Simulation summary

r2SCAN run on titanium niobium gold nitride TiNb2AuN in P4/mmm, #123 finished: mean Bader charge (Ti) = 1.38 e, mean Bader charge (Nb) = 1.17 e, mean Bader charge (Au) = -1.80 e, mean Bader charge (N) = -1.92 e
r2SCAN run on barium iridium arsenide BaIrAs2 in Cmcm, #63 finished: mean Bader charge (Ba) = 1.30 e, mean Bader charge (Ir) = -0.58 e, mean Bader charge (As) = -0.36 e
r2SCAN run on intermetallic Y2RuAl3 in P63/mmc, #194 finished: mean Bader charge (Y) = 1.50 e, mean Bader charge (Ru) = -3.21 e, mean Bader charge (Al) = 0.07 e
r2SCAN run on intermetallic Ti2PtIn in P4/mmm, #123 finished: mean Bader charge (Ti) = 1.17 e, mean Bader charge (Pt) = -1.99 e, mean Bader charge (In) = -0.36 e
r2SCAN run on Ge1 Hf4 N2 P1 in P-6m2, #187 finished: mean Bader charge (Hf) = 1.73 e, mean Bader charge (Ge) = -1.27 e, mean Bader charge (P) = -1.65 e, mean Bader charge (N) = -2.01 e
r2SCAN run on intermetallic La3RuZn in P-1, #2 finished: mean Bader charge (La) = 0.96 e, mean Bader charge (Ru) = -1.64 e, mean Bader charge (Zn) = -1.24 e
r2SCAN run on TlC3H2Se in P-1, #2 finished: mean Bader charge (Tl) = 0.57 e, mean Bader charge (C) = -0.11 e, mean Bader charge (H) = 0.05 e, mean Bader charge (Se) = -0.35 e
r2SCAN run on intermetallic Cr3Ni7 in C2/m, #12 finished: mean Bader charge (Cr) = 0.76 e, mean Bader charge (Ni) = -0.33 e